Computed values

formula; space group; case; theory; remark; E_form [eV]
Sn4Si4C5Ge3; P1, no. 1; neutral Si vacancy defect (site 1 of 4), 32-atom cell, from the pure elements; PET-MAD-S 1.6 (machine-learned potential); -; -0.5
InGaAl4Sb6; Pm; neutral Ga vacancy, 48-atom cell, from the pure elements; r²SCAN; doubtful; 2.5